DFT results

Nb5As4 [I4/m], (110) surface
functional: the study of adsorption in HSE06 (starting from r²SCAN's structures)
energy of hydrogen adsorption with the Heyd–Scuseria–Ernzerhof (HSE06) functional: 0.08 eV
energy of sulfur adsorption with the Heyd–Scuseria–Ernzerhof (HSE06) functional: -1.01 eV
ΔΔE_ads(H − S) from HSE06 hybrid DFT: 1.09 eV